DFT results

decomposition of surface-bound C2H6 to 2 surface-bound CH3 fragments on the Mo(110) facet by harmonic transition-state theory on optB88-vdW//rev-vdW-DF2 (remark: the same calculation in rev-vdW-DF2 missed its lab check on barriers; only an estimate, as no saddle converged) => log10 kf(200 °C) in s⁻¹ -2.9, log10 kf(300 °C) in s⁻¹ -0.7, log10 kf(400 °C) in s⁻¹ 0.9, log10(k_rev/s⁻¹) at 300 °C, per site at unit coverages -6.5, log10 of the reaction probability per gas-surface collision at 300 °C -12.3
the reaction SiH3F* → SiH3* + F* on Si-terminated tetragonal WSi2(112) by harmonic transition-state theory on rev-vdW-DF2 (remark: this method missed its lab check on barriers) => log10 kf(200 °C) in s⁻¹ 5.2, log10 kf(300 °C) in s⁻¹ 6.2, log10 kf(400 °C) in s⁻¹ 6.9, log10(k_rev/s⁻¹) at 300 °C, per site at unit coverages -4.0, log10 of the reaction probability per gas-surface collision at 300 °C -6.4
*Al(CH3)Br2 → *AlBr2 + *CH3 on the Al-terminated (110) facet of Al3Ti by harmonic transition-state theory on r²SCAN+rVV10//rev-vdW-DF2 (remark: the same calculation in rev-vdW-DF2 missed its lab check on barriers) => log10 kf(200 °C) in s⁻¹ 8.5, log10 kf(300 °C) in s⁻¹ 9.2, log10 kf(400 °C) in s⁻¹ 9.6, log10(k_rev/s⁻¹) at 300 °C, per site at unit coverages 11.8, log10 of the reaction probability per gas-surface collision at 300 °C 0.0
the reaction RuCl4* + Si* → RuCl3* + SiCl* on Ru/Si-terminated CsCl-type RuSi(110) by harmonic transition-state theory on r²SCAN+rVV10//rev-vdW-DF2 (remark: the same calculation in rev-vdW-DF2 missed its lab check on barriers; the barrier may be too low, as DFT didn't follow the whole path) => lg(kf/s⁻¹) at 200 °C, site-normalised, unit coverages 7.7, lg(kf/s⁻¹) at 300 °C, site-normalised, unit coverages 8.5, lg(kf/s⁻¹) at 400 °C, site-normalised, unit coverages 9.1, log10(k_rev/s⁻¹) at 300 °C, per site at unit coverages 1.5